DFT results

orthorhombic Li7NBr4 (space group Immm) by r²SCAN+rVV10 -> ρ_calc 2.89 g/cm^3, decomposition energy (negative if stable) 25 meV per atom, crystal binding energy relative to isolated atoms 3.14 eV per atom